Computed values

compound & symmetry & system & theory & remark & formation energy [eV/atom] & lab value \\
\hline
MgBeMn2Te4 & Cm & - & DFT-r2SCAN & doubtful: it includes the strain energy of another functional's geometry & -0.6 & - \\
ordered AgBS$_{0.5}$Se$_{1.5}$ & P1 & P1 atomic arrangement with 50% mixed pairs & DFT-r2SCAN & - & -0.2 & - \\
iron aluminum sulfide (Fe$_{2}$AlS$_{2}$) & I4/mmm & - & DFT-PBEsol & - & -0.3 & - \\
molybdenum diselenide (MoSe$_{2}$) & C2/m & - & mBEEF & doubtful: it includes the strain energy of another functional's geometry & -0.5 & MoSe2 (P63/mmc): formation enthalpy -234.4 kJ/mol (298 K, fluorine combustion calorimetry) \\
Rh-In compound Rh$_{2}$In$_{3}$ & P-3m1 & - & MACE-MPA-0 (machine-learned potential) & - & -0.4 & - \\
SnSTe & Cm & - & DFT-r2SCAN & doubtful: it includes the strain energy of another functional's geometry & -0.1 & - \\
Zr2Ti5C3N4 & R3m & - & SCAN & doubtful: it includes the strain energy of another functional's geometry & -1.5 & - \\
Al6Te2Se3S & P3m1 & - & HSE06+D3(BJ) & - & -0.7 & - \\
ordered AlTe$_{0.25}$Se$_{0.5}$S$_{0.25}$ & P3m1 & - & rev-vdW-DF2 & - & -0.7 & - \\
magnesium cadmium mercury telluride (MgCd$_{3}$Hg$_{2}$Te$_{6}$) & C2 & - & DFT-PBEsol & - & -0.4 & - \\
Zr3Pd3Al2Ga & Ama2 & - & SevenNet-l3i5 (machine-learned potential) & doubtful: it relaxed to a cell whose proportions differ from the given one's by over 8% & -0.8 & - \\
lead tin selenide (Pb$_{4}$SnSe$_{5}$) & R-3m & - & DFT-PBEsol & - & -0.5 & - \\
Pb$_{3}$SiO & Pm-3m & - & DFT-PBEsol & - & -0.1 & - \\
Ir-Co-Cu-Al compound IrCo$_{2}$Cu$_{2}$Al$_{5}$ & C2/m & - & MACE-MPA-0 (machine-learned potential) & - & -0.4 & - \\
MgZr2Pt4Zn & R-3m & R-3m order with 50% unlike pairs & DFT-HSE06 & doubtful: it includes the strain energy of another functional's geometry & -1.0 & - \\
strontium magnesium nickel fluoride (SrMg$_{2}$NiF$_{8}$) & P2/m & - & DFT-r2SCAN & doubtful: it includes the strain energy of another functional's geometry & -3.5 & - \\